According to PBEsol+DMFT, Sr2ZrNbO6 (Pm) (on the lattice of Sr2ZrTiO6) has a theoretical band gap of 0.59 eV.